Simulation summary

Compound  Symmetry  System  lab value  Method  Remark  Result
hydroxylated (1-102) surface of α-Al2O3 with OH coverages of 4.1 nm⁻² (terminal) and 4.1 nm⁻² (bridging)  -  Si atom (in C3H9Si; bonded to 3 C, and to O of the surface) of reacted SiMe3Cl (split into C3H9Si (on O) and Cl (on Al)), adsorbed at an areal density of 0.82/nm²  -  PBEsol ΔSCF on r2SCAN+rVV10 geometries  its lab check passed, but had no case like this; other products may be lower  BE(Si 2p3/2) relative to E_vac of the surface prior to adsorption (single-line experimental calibration) 106.21 eV
clean Ru(10-10) surface after uptake of 6.5 I atoms/nm²  -  removal of one surface atom as RuI4(g), 0.92 nm² slab cell  -  RPBE//r2SCAN+rVV10  not checked against measurements; an upper bound; its electronic state is in doubt; r2SCAN+rVV10's magnetism here may be an artefact  E_removal (easiest site found, any ligands from the surface) 6.71 eV
bare Al(111) surface  -  C atom (bonded to 3 H and C; one of 2 alike) of intact adsorbed AlMe2(OiPr), adsorbed at an areal density of 0.91/nm²  -  r2SCAN+rVV10  -  bond distance R(C–H) 1.09 angstrom; bond distance R(C–C) 1.51 angstrom; vertical distance above the highest heavy atom of the adsorbate-free surface 3.9 angstrom
zinc-blende ZnSe  #216  zinc vacancy (V_Zn), lowest-energy configuration for each charge state  -  HSE06  it may have changed its form; a charge isn't stable at this strain; not checked against measurements  (-1/-2) transition level above the valence band maximum under -2% biaxial (001) in-plane strain, for the lowest-energy orientation 0.643 eV
monoclinic zirconium(IV) oxide  #14  yttrium–niobium defect pair (Y_Zr–Nb_Zr), charge -1, spin 1/2, about C1 symmetry, nucleus: Zr with 7 O at 2.05 to 2.28 Å, 3.42 Å from the atom with the most spin  -  PBEsol on HSE06 geometries  hardly checked against measurements for such a metal; the isotropic part lacks core polarization  ⁹¹Zr anisotropic hyperfine coupling constant b (A∥ = a + 2b) -0.66 MHz
F-43m phase of BP with Mg-for-B substitution at 6.25% of the B positions (doping level 2.7×10²¹ cm⁻³)  -  without spin-orbit coupling, periodic arrangement of neutral dopant atoms, undoped bulk r2SCAN cell dimensions  -  r2SCAN  not checked against measurements  cell volume times rms matrix element of the dopant potential between valence states separated by 0.98 Å⁻¹ and lying 0.48 eV from the band edge 160 eV Å³
cleavage of Si3H8* into SiH3SiH2SiH2* and H* on the (100) face of Co/Si-terminated CoSi predosed with 3.2 Me-amd per square nanometre  -  1.56 nm² cell, Me-amd: N,N'-dimethylacetamidinate  -  harmonic transition-state theory on rev-vdW-DF2  this method missed its lab check on clean surfaces' barriers; the layer has a lower arrangement that the search missed  decadic logarithm of the reactive sticking coefficient at 300 °C in the absence of blocking by the layer -2.2
chlorinated monoclinic HfO2(-111) surface at a Cl coverage of 9.2 nm⁻²  -  reaction Hf* + 4 Cl* + CNCH3(g) → Hf vacancy + HfCl4(CNCH3)(g) at a top Hf atom (originally bonded to 4 O and 3 Cl), 1.31 nm² slab cell  -  rev-vdW-DF2//r2SCAN+rVV10  not checked against measurements; includes the strain of a crowded layer; may include a rearrangement of the surface  ΔE_rxn per atom removed (overall reaction) 0.01 eV
4H-carborundum  -  carbon–scandium defect pair (C_i–Sc_Si), 4H polytype, charge -2, spin 1/2, on the quasi-cubic site of Si, about Cs symmetry, nucleus: Sc with 5 C at 2.09 to 2.17 Å, part of the defect, 2.09 Å from the atom with the most spin  -  DD-PBE0 on HSE06 geometries  not checked against measurements; the sign means little, as η is near 1  CQ(⁴⁵Sc) 22.3 MHz
a Si dangling bond (backed by three Si) near the interface of HfO2 on Si(001)  -  0.7 Å into the Si from interface 2, the lower (001) face of Si against HfO2, total charge -1, reaction: Si-H + H in a bond of the channel → bare Si + H2  -  HSE06  one path at one site in one model; the atom ends bonded to another, not bare; only one step of a longer route, starting from an intermediate; the products have a lower arrangement; this method missed its lab check  reverse barrier 0.80 eV; reaction energy (negative = exothermic) 0.18 eV
fully H-covered Ge(111) (one terminal H per top Ge)  -  surface Ge atom (bonded to 3 Ge, and to Hf of the adsorbate; 0.3 Å above the adsorbate-free surface's top heavy atom) beside the adsorbed product of the step Ge-H* + Hf(NMe2)4 → Ge-Hf(NMe2)3* + HNMe2, adsorbed at an areal density of 0.80/nm²  -  r2SCAN on r2SCAN+rVV10 geometries  the product may have lower forms  Bader atomic charge q(Ge) in the electronic ground state -0.30 e; Bader atomic charge q(Ge) in the core-hole final state, hole charge counted -0.55 e
clean (10-10) surface of GaN  -  C atom (bonded to O and W; one of 5 alike) of intact adsorbed W(CO)6, adsorbed at an areal density of 1.01/nm²  -  PBEsol ΔSCF on r2SCAN+rVV10 geometries  its lab check passed, but had no case like this; at best metastable, as a reacted form is lower; less sure, as electrons probably drifted into a level that the hole pulls down  BE(C 1s) relative to E_vac of the surface prior to adsorption (single-line experimental calibration) 291.97 eV
hydrogen-passivated Si(100)-2×1 surface with one hydrogen atom on each dimer atom  -  etch step (*Si)2(*SiH)SnH + H(g) → (*Si)(*SiH)SnH2 + *Si• (H• breaking the Sn-Si back bond, from the Sn side; Sn in place of the reacting Si atom), A_cell = 1.18 nm²  -  r2SCAN+rVV10  -  change in zero-point energy from the separated reactants to the product 0.16 eV
HfZrO4  Pc  Al on Hf's site next to Al on Hf's site, polar orthorhombic phase, Hf and Zr in alternate (001) planes, charge -1, spin 1/2, about C1 symmetry, nucleus: O with 1 Al at 2.03 Å, 1 Hf at 2.05 Å, 1 Zr at 2.18 Å and 1 O at 2.24 Å, 2.24 Å from the atom with the most spin  -  PBEsol on HSE06 geometries  this charge is never the stable one  isotropic ¹⁷O HFCC -49.0 MHz; uniaxial hyperfine constant b of the oxygen-17 nucleus (A∥ = a + 2b) -43.5 MHz; e²qQ/h for ¹⁷O -3.39 MHz; local spin population from Voronoi analysis 0.277 electrons
O vacancy with 2 neighboring O replaced by 2 N, near the a-Al2O3/a-InGa3Zn2O8 interface  -  0.3 Å deep in a-InGa3Zn2O8, measured from interface 1  -  HSE06  one site in one model; shallow levels aren't counted; involves a charge at which two N have bonded as N2 or its anion; the defect moves or rebonds away from this site; includes a wider rearrangement of the stack  equilibrium trap charge state with EF at Ev of a-InGa3Zn2O8 6 e
non-crystalline Ga-Zn oxide of metal composition Ga:Zn = 1:5  -  O atom (bonded to 3 Ga; 3.03 Å from the defect) at an O vacancy holding one H (charge +1; as H on metal; the missing O was bonded to 1 Ga and 3 Zn; nearest metals Ga at 1.8 Å, Zn at 2.1 Å, Zn at 2.6 Å, Zn at 2.8 Å and Ga at 3.2 Å)  -  r2SCAN  not checked against measurements; a learned potential made the glass; without the cell's charged background, about 0.2 eV higher per unit of positive charge; with the core hole its sign may differ  initial-state O 1s core-level binding energy shift relative to the O average in the defect-free film 0.41 eV; initial-state chemical shift of the O 1s XPS binding energy from the same atom's defect-free value 0.12 eV
Si_C near the SiO2/4H-SiC heterointerface, model 3 with both polar faces  -  z = 0.5 Å on the 4H-SiC side of interface 2 (C-face (000-1) 4H-SiC against SiO2), bonded to 4 Si atoms  -  HSE06  one site in one model; includes a wider rearrangement of the stack; not converged with the cell's size; this method missed its lab check  ε(+1/0) − E_VBM, 4H-SiC 0.63 eV; EC − ε(+1/0) of 4H-SiC 2.51 eV; +1/0 trap level above the valence band edge of amorphous SiO2 3.27 eV; thermodynamic transition level (+1/0), energy below the conduction band minimum of amorphous SiO2 4.20 eV
gaseous SbH2(NEt2)  -  name: (diethylamido)dihydridoantimony  -  G0W0@ωB97X-D3(BJ)//ωB97X-D3(BJ)  -  BE of occupied level 1 (levels counted from the highest, degeneracies grouped) 8.3 eV
ZrF4(s)  C2/c  etch reaction ZrF4(s) + 3 Htfac(g) → ZrF(tfac)3(g) + 3 HF(g) (tfac = trifluoroacetylacetonate)  -  rev-vdW-DF2//r2SCAN+rVV10  only r2SCAN+rVV10 has a lab check's verdict  ΔE_rxn per atom removed (overall reaction) 1.87 eV
ruthenium monoaluminide (RuAl)  #221  vacancy-mediated migration of scandium, substituting for Al, as a complex with a vacant Al site  -  RPBE on r2SCAN geometries  not checked against measurements; a structure wasn't relaxed in its final electronic state; the vacancy wasn't relaxed in its final electronic state; in the lowest pair an atom of Ru has filled the Al vacancy and left its own site empty  binding energy of the solute–vacancy pair (positive values mean binding) 0.17 eV
zinc-blende gallium monoarsenide  #216  substitutional copper on the gallium site (Cu_Ga), total magnetic moment 2 μB for q = 0 and 1 μB for q = -1  GaAs (F-43m): defect level above the valence band = 0.15 eV (for Cu, first acceptor level); GaAs (zincblende, F-43m): defect level above the valence band = 0.15 eV (for Cu, acceptor)  HSE06  -  (0/-1) thermodynamic transition level above the valence band edge 0.20 eV; (0/-1) thermodynamic transition level below the conduction band edge 1.15 eV
non-crystalline In-Zn oxide of metal composition In:Zn = 1:1  -  Zn atom (bonded to 4 O at 1.90 to 2.03 Å) (the lower in coupling of 2 such), undefected host, quenched structure no. 5  -  LAK on r2SCAN geometries  such values missed their lab check; a learned potential made the glass  QCC C_Q for Zn-67 18.7 MHz
gaseous CuC10H21N2 in the saturated vapor over solid Cu2(C10H21N2)2 (C10H21N2 has SMILES CCC(C)N=C(C)[N-]C(C)CC)  -  molecular crystal, space group C2/c, 2 formula units per primitive cell, an ordered model of a disordered crystal  -  r2SCAN-D4//rev-vdW-DF2  the same calculation in rev-vdW-DF2 missed its lab check on differences between like compounds; melting and decomposition are ignored; this method overstates metal-organics' vapor pressures, on average over tenfold; the crystal's structure is less sure, from a coarse mesh; a very soft mode may overstate the entropy and pressure  equilibrium mole fraction at the temperature corresponding to a vapor pressure of 1 mmHg 9.5e-23
amorphous In-Ga-Zn-O (In:Ga:Zn = 2:1:3)  -  In atom (with a share of the trapped electrons; neighbours O at 2.07, 2.11, 2.21 and 2.64 Å; nearest metal In at 2.74 Å; 3.52 Å from the defect) at interstitial H (charge -1; as a hydroxyl; nearest metals Zn at 2.4 Å, Zn at 2.5 Å, Ga at 2.5 Å, In at 2.8 Å and Ga at 3.0 Å)  -  r2SCAN  such values missed their lab check, which had only other elements; a learned potential made the glass; metals trap two of the electrons, and in HSE06 such forms are almost never as stable as charge +1; includes a lasting rearrangement of the glass  ¹¹⁵In nuclear quadrupole coupling constant (C_Q) -294 MHz; asymmetry parameter η of the electric field gradient tensor 0.85
gas-phase abstraction Rh(MeCp)(chd) + Cl → Rh(cyclo[C(CH2)CHCHCHCH])(chd) + HCl  -  chd: 1,3-cyclohexadiene  -  ωB97X-D3(BJ)  -  ΔS‡ (298 K, 1 bar, doublet path, vs. separated reactants) -136.5 J/(mol K); zero-point energy of the doublet transition state relative to the separated reactants -11.8 kJ mol⁻¹
the aqueous equilibrium [Sb(OH)3] + H4SiO4 ⇌ [Sb(H3SiO4)(OH)2] + H2O  -  ligand, in any protonation state: silicate  -  ωB97M-V/SMD//B3LYP-D4 with no outer waters  not checked against measurements, and ωB97M-V/SMD's mean absolute error on binding constants is 9.3 log units  log K at 25 °C 0.4; ΔrG° at 25 °C -2.2 kJ mol⁻¹
B-doped AlN (P63mc, 2.78% of Al sites substituted, 1.3×10²¹ cm⁻³)  -  without spin-orbit coupling, periodic arrangement of neutral dopant atoms, undoped bulk r2SCAN cell dimensions  -  LAK on r2SCAN geometries  not checked against measurements  conduction electron group velocity as a fraction of the undoped band's at the filling level for one electron per dopant atom, corrected for folding by the dopant superlattice 0.89; retained spectral weight (unfolded conduction band, at the level for 1 electron/dopant) 80 %; fraction of conduction-band weight on boron at the level one electron per dopant would fill to 5.7 %; wavefunction weight of the undoped conduction band on the replaced atom, at the nominal Fermi level for one electron per impurity atom 1.9 %
Ir  Fm-3m  Ca migration by the vacancy mechanism, on Ir's site, paired with a vacancy of Ir  -  r2SCAN  this method missed its lab check on differences between solutes  Q with thermal equilibrium vacancies 3.78 eV; activation energy of diffusion at a fixed vacancy concentration 2.12 eV
P-4m2 InAlP2 doped with 3.4×10^20 cm^-3 Te on P sites (1.56% substitution)  -  ordered alloy supercell, periodic charge-neutral doping, pristine r2SCAN lattice constants, SOC not included  -  LAK on r2SCAN geometries  the same calculation in HSE06 missed its lab check; the sampled k-points may miss some valleys  Fermi energy EF above the valence-band maximum (VBM) 2.466 eV; optical effective mass of electrons m*_opt 0.458 m_0; unscreened free-carrier plasma energy 1.01 eV
α-cristobalite SiO2(101) with 4.9 single silanols per nm²  -  band of the rock of CH3 bonded to Si (mixed with the antisymmetric Si-C stretch of CH3 bonded to Si; the 3rd highest in wavenumber of 3 such; 2 modes per cell) at the reacting site before the step O-SiMe3* + SiCl4 → O-SiCl3* + SiMe3Cl (earlier: SiMe3(NMe2) binds at O-H and loses NMe2 as HNMe2), 1.6 nm² cell  -  rev-vdW-DF2  such values missed their lab check in r2SCAN+rVV10; less sure, as it couples to atoms that were held  intensity-weighted harmonic frequency ΣI_iω_i/ΣI_i 659 cm^-1
AlMe2(OiPr) adsorbed on bare hexagonal La2O3(0001)  -  coverage 0.83 per nm², intact  -  r2SCAN+rVV10  -  surface deformation energy 0.30 eV; molecular deformation energy on adsorption 0.72 eV; interaction energy between the distorted adsorbate and distorted surface -4.13 eV; ΔEc,nl on adsorption (nonlocal dispersion term) -0.55 eV
bare (100) surface of ZrN  -  ordered monolayer of the phosphonic acid C8H19O3P (R-PO(OH)2 → RPO3H* + ½ H2, R = octyl), packing density 3.82 molecules/nm², 2 per supercell  -  optB88-vdW on rev-vdW-DF2 geometries  this kind of calculation missed its lab check; such changes were mostly too negative; noisy by about 0.05 eV  work function shift relative to the uncoated surface 0.30 eV